Crystal, Symmetry, Case, Theory, Result
Sc2Ge, Pnma, (102) surface, r2SCAN+rVV10, surface energy σ 1.6 J m⁻²
trigonal InSiTe3, "P-31m, #162", Cu interstitial, the study of a defect in HSE06 (in r2SCAN+rVV10's lattice), depth of the defect donor level from the conduction band edge (HSE06 hybrid functional) 0.24 eV; HSE06 depth of the defect's deepest level from the nearer band edge 0.24 eV